Computed values

Task: estimate the optB86b-vdW result for a parallel-aligned GaS homobilayer with AbbA-BccB stacking order (under a vertical pressure of 8 GPa, sites lettered from the bottom, anions in capitals) (remark: not checked against measurements).
Answer: computed Eg 1.64 eV

Q: What does DFT-PBEsol give for antipolar orthorhombic (Pbca) HfO2 with N on 3.12% of the anion sites and F on 3.12% of the anion sites (stress-free, Hf32O60N2F2 cell) (remark: not checked against measurements)?
A: The computed Eg (counting any defect levels) is 3.83 eV.

Q: What does HSE06 on r²SCAN+rVV10 geometries give for lanthanum-doped HfO2 in the polar Pca2_1 phase, La on 6.25% of cation sites with compensating V_O on 1.56% of O sites ((001) film at -3% biaxial strain, one quasi-random Hf30La2O63 cell, uniform polarization reversal through the tetragonal structure) (remark: the tetragonal structure is distorted)?
A: The computed Eg (at the transition state) is 5.69 eV.

Task: estimate the HSE06 on r²SCAN+rVV10 geometries result for In+Y co-substituted AlN in the zinc blende structure (cation site fractions: In 12.5%, Y 12.5%) (stress-free, one quasi-random Al36In6Y6N48 cell) (remark: this method missed its lab check).
Answer: computed Eg (counting any defect levels) 3.79 eV

Task: estimate the HSE06 on r²SCAN+rVV10 geometries result for manganese-doped ZnO, rocksalt phase, doping level 16.7% of cation sites (stress-free, one quasi-random Zn40Mn8O48 cell) (remark: this method missed its lab check; a structure has almost no gap, so the k-mesh may be too coarse).
Answer: computed Eg (counting any defect levels) 1.01 eV

Task: estimate the DD-PBE0 on r²SCAN+rVV10 geometries result for a rocksalt-structured MgO/ZnO superlattice with (110) interfaces (3 and 1 cation planes in turn, stress-free, space group Pmmm) (remark: not checked against measurements).
Answer: computed Eg 6.00 eV

Q: What does HSE06 on r²SCAN+rVV10 geometries give for Ge,Ti-codoped polar orthorhombic ZrO2 (Pca2₁) with 3.12% Ge and 3.12% Ti on the cation sites (stress-free, one quasi-random Zr30GeTiO64 cell, lowest unconstrained path found for polarization reversal in 32 formula units)?
A: The computed Eg (at the transition state) is 4.99 eV.

Q: What does DFT-HSE06 give for ZrO2 with the monoclinic P21/c structure and dual cation substitution by Sr (6.25%) and Ta (12.5%) (stress-free, one quasi-random Zr26Ta4Sr2O64 cell) (remark: not checked against measurements)?
A: The computed Eg (counting any defect levels) is 5.10 eV.

Task: estimate the DFT (LDA) result for tetragonal (P42/nmc) Hf0.5Zr0.5O2 with Sc on 9.38% of the cation sites and V on 9.38% of the cation sites (stress-free, one quasi-random Hf13Zr13Sc3V3O64 cell) (remark: not checked against measurements).
Answer: computed Eg (counting any defect levels) 2.17 eV

Q: What does HSE06 on r²SCAN+rVV10 geometries give for Be+Hf co-substituted GaN in the zinc blende structure (cation site fractions: Be 16.7%, Hf 16.7%) (stress-free, one quasi-random Ga32Be8Hf8N48 cell) (remark: this method missed its lab check)?
A: The computed Eg (counting any defect levels) is 3.48 eV.

Q: What does DFT (LDA) give for monoclinic (P21/c) Hf0.25Zr0.75O2 with La on 12.5% of the cation sites and compensating vacancies on 3.12% of the O sites (stress-free, one quasi-random Zr21Hf7La4O62 cell) (remark: not checked against measurements)?
A: The computed Eg (counting any defect levels) is 3.55 eV.

Task: estimate the r²SCAN+rVV10 result for a bilayer of WSiGeN4 (N-Ge-N-W-N-Si-N from the bottom) on MoSi2N4 in AbBcBbA CaAbAaC stacking (sites lettered from the bottom, anions in capitals, strained to a common lattice) (remark: not checked against measurements).
Answer: computed Eg 1.68 eV

Task: estimate the HSE06 on r²SCAN+rVV10 geometries result for Sn-doped antipolar orthorhombic Pbca HfO2 with 6.25% of the cation sites occupied by Sn (clamped to the polar phase's (111) plane at 0% biaxial strain, in its own lowest orientation, one quasi-random Hf30Sn2O64 cell) (remark: not checked against measurements).
Answer: computed Eg (counting any defect levels) 5.62 eV

Task: estimate the HSE06 on r²SCAN+rVV10 geometries result for rock salt Al0.67Sc0.33N with C on 2.08% of the anion sites and O on 2.08% of the anion sites (stress-free, one quasi-random Al32Sc16CN46O cell) (remark: this method missed its lab check).
Answer: computed Eg (counting any defect levels) 2.43 eV

Task: estimate the HSE06 on r²SCAN+rVV10 geometries result for Al,V-codoped polar orthorhombic Hf0.5Zr0.5O2 (Pca2₁) with 9.38% Al and 9.38% V on the cation sites (stress-free, one quasi-random Hf13Zr13Al3V3O64 cell) (remark: not checked against measurements).
Answer: computed Eg (counting any defect levels) 3.20 eV

Q: What does HSE06 on r²SCAN+rVV10 geometries give for O-doped wurtzite Al0.75Sc0.25N with O on 6.25% of anion sites and charge-compensating vacancies on 2.08% of cation sites ((0001) film at -3% biaxial strain, one quasi-random Al35Sc12N45O3 cell, uniform polarization reversal through the layered hexagonal structure)?
A: The computed Eg (at the transition state) is 3.21 eV.